- sodalite-type Cd4Al6O12S: DFT-r2SCAN distance to the next valence band 0.00 eV
- InF3 [Im-3, no. 204]: DFT-r2SCAN distance to the next valence band 0.00 eV
- K3Y(BO3)2 [P-3m1]: DFT-r2SCAN distance to the next valence band 0.20 eV
- C11H17ClO2 [P-1]: r2SCAN+rVV10 distance to the next valence band 0.07 eV
- BaSrSbI [R3m]: r2SCAN+rVV10 distance to the next valence band 0.00 eV
- 2H-WS2: r2SCAN+rVV10 distance to the next valence band 0.63 eV
- MgCdO2 [R-3m]: DFT-r2SCAN distance to the next valence band 0.00 eV
- Ba2HgS3 [Pnma, no. 62]: r2SCAN+rVV10 distance to the next valence band 0.00 eV
- Sr3Al2WO9 [P-3m1, no. 164]: DFT-r2SCAN distance to the next valence band 0.06 eV
- Ca7SnN6 [Ibam, no. 72]: DFT-r2SCAN distance to the next valence band 0.00 eV
- NaPb2NpO6 [P2_1/c, no. 14]: DFT-r2SCAN distance to the next valence band 0.00 eV
- Rb3K4O2I3 [Immm, no. 71]: r2SCAN+rVV10 distance to the next valence band 0.03 eV